Calculated properties

We ran r2SCAN+U on Sr2MnMoO6 in P1 and found that its mean Bader basin volume (Sr) is 15.8 Å³, its mean Bader basin volume (Mn) is 8.4 Å³, its mean Bader basin volume (Mo) is 8.8 Å³ and its mean Bader basin volume (O) is 12.9 Å³.
When Ir5Ce in P6/mmm, no. 191 is calculated with DFT-r2SCAN, the mean Bader basin volume (Ce) is 18.1 Å³ and the mean Bader basin volume (Ir) is 17.2 Å³.
When FeCoYb2O6 in C2/m, no. 12 is calculated with r2SCAN+U, the mean Bader basin volume (Yb) is 12.3 Å³, the mean Bader basin volume (Co) is 7.0 Å³, the mean Bader basin volume (Fe) is 7.1 Å³ and the mean Bader basin volume (O) is 11.2 Å³.
We ran DFT-r2SCAN on Ag3CuSc2 in P4mm, no. 99 and found that its mean Bader basin volume (Sc) is 11.2 Å³, its mean Bader basin volume (Cu) is 18.1 Å³ and its mean Bader basin volume (Ag) is 21.8 Å³.
When Cu6Pt5Pd in P2/m, no. 10 is calculated with DFT-r2SCAN, the mean Bader basin volume (Pd) is 14.9 Å³, the mean Bader basin volume (Pt) is 17.0 Å³ and the mean Bader basin volume (Cu) is 10.2 Å³.
We ran r2SCAN+rVV10 on C8H8AgN3O3 in P-1 and found that its mean Bader basin volume (Ag) is 22.6 Å³, its mean Bader basin volume (C) is 9.1 Å³, its mean Bader basin volume (O) is 17.0 Å³, its mean Bader basin volume (N) is 11.1 Å³ and its mean Bader basin volume (H) is 4.9 Å³.
When CoCs5O2Te in P4/mmm, no. 123 is calculated with r2SCAN+rVV10, the mean Bader basin volume (Cs) is 39.1 Å³, the mean Bader basin volume (Co) is 28.7 Å³, the mean Bader basin volume (O) is 16.8 Å³ and the mean Bader basin volume (Te) is 62.1 Å³.
We ran DFT-r2SCAN on ScZnRbF6 in Imma, no. 74 and found that its mean Bader basin volume (Rb) is 30.3 Å³, its mean Bader basin volume (Zn) is 8.4 Å³, its mean Bader basin volume (Sc) is 8.1 Å³ and its mean Bader basin volume (F) is 16.0 Å³.
We ran DFT-r2SCAN on Ga3RuBa in Pm-3m, no. 221 and found that its mean Bader basin volume (Ba) is 27.3 Å³, its mean Bader basin volume (Ru) is 21.9 Å³ and its mean Bader basin volume (Ga) is 21.2 Å³.
We ran DFT-r2SCAN on Ta4CoS8 in P63/mmc, no. 194 and found that its mean Bader basin volume (Co) is 10.5 Å³, its mean Bader basin volume (Ta) is 12.9 Å³ and its mean Bader basin volume (S) is 21.1 Å³.
When BeIr3Ce2 in R-3m, no. 166 is calculated with DFT-r2SCAN, the mean Bader basin volume (Ce) is 17.3 Å³, the mean Bader basin volume (Ir) is 21.6 Å³ and the mean Bader basin volume (Be) is 2.8 Å³.
When SrNaP in P-62m, no. 189 is calculated with r2SCAN+rVV10, the mean Bader basin volume (Na) is 9.7 Å³, the mean Bader basin volume (Sr) is 21.4 Å³ and the mean Bader basin volume (P) is 44.0 Å³.
When Fe2Rb4O5 in C2/c, no. 15 is calculated with r2SCAN+U, the mean Bader basin volume (Rb) is 25.9 Å³, the mean Bader basin volume (Fe) is 10.3 Å³ and the mean Bader basin volume (O) is 18.3 Å³.
We ran r2SCAN+rVV10 on C7H5N3OS in P21/c and found that its mean Bader basin volume (C) is 9.4 Å³, its mean Bader basin volume (H) is 5.4 Å³, its mean Bader basin volume (O) is 13.9 Å³, its mean Bader basin volume (N) is 14.1 Å³ and its mean Bader basin volume (S) is 31.6 Å³.
When PtIrRh2 in P4/mmm, no. 123 is calculated with DFT-r2SCAN, the mean Bader basin volume (Rh) is 13.2 Å³, the mean Bader basin volume (Ir) is 14.6 Å³ and the mean Bader basin volume (Pt) is 15.9 Å³.
We ran DFT-r2SCAN on Ti5O in C2/c, no. 15 and found that its mean Bader basin volume (Ti) is 15.9 Å³ and its mean Bader basin volume (O) is 9.5 Å³.
When Ni9V2Si in P4/mmm, no. 123 is calculated with DFT-r2SCAN, the mean Bader basin volume (V) is 9.1 Å³, the mean Bader basin volume (Ni) is 11.1 Å³ and the mean Bader basin volume (Si) is 11.2 Å³.
When Au2RhBa8 in C2/m, no. 12 is calculated with r2SCAN+rVV10, the mean Bader basin volume (Ba) is 50.8 Å³, the mean Bader basin volume (Rh) is 41.9 Å³ and the mean Bader basin volume (Au) is 46.9 Å³.
We ran r2SCAN+rVV10 on HgAgNaCl4 in Imma, no. 74 and found that its mean Bader basin volume (Na) is 8.8 Å³, its mean Bader basin volume (Ag) is 19.5 Å³, its mean Bader basin volume (Hg) is 21.4 Å³ and its mean Bader basin volume (Cl) is 28.2 Å³.
We ran DFT-r2SCAN on LaTa2Ir2 in I4/mmm and found that its mean Bader basin volume (La) is 21.7 Å³, its mean Bader basin volume (Ta) is 15.6 Å³ and its mean Bader basin volume (Ir) is 26.7 Å³.
When CaSrAsBr in R3m, no. 160 is calculated with r2SCAN+rVV10, the mean Bader basin volume (Sr) is 20.3 Å³, the mean Bader basin volume (Ca) is 15.2 Å³, the mean Bader basin volume (As) is 43.6 Å³ and the mean Bader basin volume (Br) is 41.5 Å³.
When Ca3Pt2Zn4 in C2/m is calculated with DFT-r2SCAN, the mean Bader basin volume (Ca) is 14.1 Å³, the mean Bader basin volume (Pt) is 30.8 Å³ and the mean Bader basin volume (Zn) is 20.8 Å³.
When TaAlB in Cmcm is calculated with DFT-r2SCAN, the mean Bader basin volume (Ta) is 15.3 Å³, the mean Bader basin volume (Al) is 12.0 Å³ and the mean Bader basin volume (B) is 10.0 Å³.
When C12H18N6O in C2/c, no. 15 is calculated with r2SCAN+rVV10, the mean Bader basin volume (C) is 9.2 Å³, the mean Bader basin volume (H) is 5.7 Å³, the mean Bader basin volume (O) is 18.2 Å³ and the mean Bader basin volume (N) is 13.7 Å³.